Computed values

According to HSE06, the Si<sub>2</sub>TeSe<sub>3</sub>(20-1) surface (Cm, #8) (outermost layer Se, subsurface Se and 2 Si, from the bulk band edges) has an electron affinity of 4.04 eV. According to r²SCAN+rVV10, the (O<sub>2</sub>)PdF<sub>5</sub>(01-1) surface (P1, #1) (outermost layer F, subsurface F, F and O<sub>2</sub>Pd) has a work function φ of 8.95 eV.